Calculated properties

- NiSi2 (nickel silicide) (Fm-3m), V_Ni center: r2SCAN + dilute-defect thermodynamics (remark: not checked against measurements; the real crystal may never be dilute in its defects) low-T effective defect formation energy, E_f^eff, for the on-stoichiometry crystal 0.62 eV
- La5Ni6In11 (Cmmm), r2SCAN structure, axes c < a < b: r2SCAN + spin-orbit coupling ⟨vF⟩ 3.55 ×10⁵ m/s
- hexagonal GaN, Sc_Ga-V_Ga associate, M_tot = 1 μ_B at q = -2, M_tot = 0 μ_B at q = -3: DFT (r2SCAN) (remark: such values missed their lab check) 0 K emission peak width (FWHM) for capture of a VBM hole by the -3 charge state 0.30 eV
- gas-phase reaction Pt(iPr-amd)2 + H2O → Pt(OH)(iPr-amd) + HiPr-amd, iPr-amd: N,N'-diisopropylacetamidinato: PBE0-D3(BJ) (remark: not checked against measurements; the saddle lies below the separated products; the barrier from the reactants' complex may be much higher) one-step barrier height in enthalpy at 298 K with respect to the free reactants 68.6 kJ mol⁻¹, ΔS‡ (298 K, 1 bar), one step, relative to separated reactants -157 J/(mol K)
- chlorine-on-oxygen substitutional defect in InGaZnO4 (amorphous, low density, 5.53 g/cm³), O position with an original first shell of Ga at 1.85 Å, Zn at 1.93 Å and In at 2.14 Å, EC − EF = 0, w.r.t. ½Cl2 and ½O2: HISS (remark: a learned potential made the glass; not checked against measurements; one site in one model; includes a lasting rearrangement of the glass) E^f (q = +1) 1.74 eV
- O vacancy in amorphous In–Ga–Zn–O with a cation ratio In:Ga:Zn of 1:1:4, independent structural model 2 with 156 atoms: HISS + transition-state theory with r2SCAN prefactors (remark: a learned potential made the glass; not checked against measurements; corrected for the glass's own relaxation) Arrhenius activation energy of the defect diffusivity (q = +2, 100–400 °C) 1.91 eV, log10 of the Arrhenius prefactor of the diffusivity in cm²/s for charge +2 between 100 and 400 °C 1.0
- zinc-blende SiGe (F-43m), P on Ge's site next to a vacancy of Si, an ordered alloy, charge -2, spin 1/2, about Cs symmetry, nucleus: Si with 4 Ge at 2.40 to 2.44 Å, 4.44 Å from the atom with the most spin, mean of 2 alike: hybrid DFT (HSE06) (remark: rough, as it's sensitive to the k-mesh; the isotropic part lacks core polarization) isotropic part of the ²⁹Si hyperfine tensor -10.7 MHz, axial component b of the ²⁹Si hyperfine tensor (A∥ = a + 2b) -1.69 MHz
- bare RuAl (110) substrate, surface Ru atom (bonded to H, 6 Al and 4 Ru, and to C and In of the adsorbate; 0.2 Å above the adsorbate-free surface's top heavy atom; one of 2 alike) beside intact adsorbed InMe3, surface coverage 1.00 nm⁻²: PBEsol ΔSCF on r2SCAN+rVV10 geometries (remark: its lab check passed, but had no case like this; its calibration, in a metal, may not carry over; at best metastable, as a reacted form is lower) Ru 3d5/2 BE (vs. EF, one-point calibration to experiment) 278.93 eV
- 3C-SiC:P (F-43m, [P] = 3.0×10²¹ cm⁻³, 6.25% of C sites), neutral dopants on a regular lattice, r2SCAN cell of the dopant-free crystal, SOC off: TASK on r2SCAN geometries (remark: the same calculation in HSE06 missed its lab check) calculated change in the gap between the host-like VBM and CBM on doping -0.285 eV
- Al3Sc (Pm-3m), dissolved Ni, rich limits set by the pure elements or spontaneous vacancies, ignoring other compounds: PBEsol on r2SCAN geometries (remark: the same calculation in r2SCAN missed its lab check) Q (V_Al mechanism, equilibrium, Al-rich, from the most stable site) 2.92 eV, equilibrium activation energy Q for diffusion via Al vacancies in the Sc-rich limit, measured from its lowest-energy site 2.29 eV
- SiH2N(C(CH3)(NCH3))(CH3)* → SiHN(C(CH3)(NCH3))(CH3)* + H* on the Ru/Si-terminated (110) surface of CsCl-type RuSi: harmonic transition-state theory on optB88-vdW//rev-vdW-DF2 (remark: the same calculation in rev-vdW-DF2 missed its lab check on barriers) log10(k1/s⁻¹), forward step, T = 200 °C 9.1, log10(k1/s⁻¹), forward step, T = 300 °C 9.9, log10(k1/s⁻¹), forward step, T = 400 °C 10.5, log10 of the reverse rate coefficient in s⁻¹ per surface site at 300 °C, for unit coverages of the reacting species 10.8
- monoclinic ZrO2 (P21/c), Fe on Zr's site, charge +1, spin 5/2, about C1 symmetry, nucleus: O with 1 Fe at 1.97 Å and 3 Zr at 2.21 to 2.36 Å, 1.97 Å from the atom with the most spin: r2SCAN on HSE06 geometries (remark: in a test radical the isotropic part was over 25% off the all-electron value) isotropic ¹⁷O hyperfine constant A_iso -3.52 MHz, uniaxial hyperfine constant b of the oxygen-17 nucleus (A∥ = a + 2b) 1.24 MHz
- NiSi(010) (clean surface, Pnma indexing, b = shortest axis), C atom (bonded to 3 F and C; one of 2 alike) of intact adsorbed hexafluoroacetylacetone (enol), surface coverage 0.89 nm⁻²: r2SCAN ΔSCF on r2SCAN+rVV10 geometries (remark: its lab check passed, but had no case like this; the thin slab distorts; the surface is metastable, as it has a lower form) C 1s BE (vs. EF, one-point calibration to experiment) 291.87 eV
- the reaction RuO(C6H6)* → RuO* + C6H6* on Ru(10-15): rev-vdW-DF2 Ru-C bond length in the transition state (breaking bond) 2.61 Å, magnitude of the imaginary frequency at the transition state in the rigid-slab approximation 64 cm^-1, total net Bader charge of the adsorbed species in the TS geometry -0.90 e, ΔZPE‡ (forward) 0.01 eV
- monoclinic Ga2O3, Ti_Ga-O_i associate, most favourable atomic arrangement for each defect charge: DFT (r2SCAN) (remark: not checked against measurements) V_rel (q = +1, EF = VBM) 7.9 Å^3, relaxation volume in charge state +1 with the Fermi level at the conduction band minimum 15.1 Å^3, slope of defect formation energy vs. (001) biaxial tensile strain, charge state +1, Fermi level at VBM -111 meV/%, slope of defect formation energy vs. tensile strain, uniaxial stress along [100], charge +1, Fermi level at the valence band edge -3 meV/%
- a-InGaZnO (In:Ga:Zn = 4:2:3), O atom (bonded to 1 In, 1 Ga and 1 Zn; 3.19 Å from the defect) at an O vacancy holding one H (charge -1; as H on metal; the missing O was bonded to 3 In; nearest metals In at 1.7 Å, In at 2.1 Å, In at 2.3 Å, Ga at 3.0 Å and Zn at 3.1 Å): DFT (r2SCAN) (remark: not checked against measurements; a learned potential made the glass; it may ionize in a larger cell; metals trap two of the electrons, and in HSE06 such forms are almost never as stable as charge +1; without the cell's charged background, about 0.2 eV higher per unit of positive charge; with the core hole its sign may differ) O 1s XPS binding energy shift (initial-state approximation) referenced to the mean of all O sites in the defect-free film -0.13 eV, change in the atom's initial-state O 1s binding energy on introducing the defect -0.06 eV